Computed values

formula  case  theory  remark  log10 of the Ru(0001)/TiO2 uptake rate ratio at 150 °C  log10 of the Ru(0001)/TiO2 uptake rate ratio at 250 °C  log10 of the Ru(0001)/TiO2 uptake rate ratio at 350 °C
pristine Ru(0001) compared to a-TiO2 with a surface OH density of 4.1 per nm²  initial uptake of bis(ethylcyclopentadienyl)ruthenium after the inhibitor 3-hexyne (100 Pa; a full layer wherever it stays), precursor at 10 Pa  transition-state theory on rev-vdW-DF2//r2SCAN+rVV10 (no better than guessing on published processes)  this method missed its lab check on sticking probabilities; first steps on ideal surfaces, not a film's selectivity; one patch of a glass that a learned potential made; this approach missed its lab check on selectivity; uptake on Ru(0001) is rough; uptake on TiO2 is rough  -5.7  -5.5  -5.0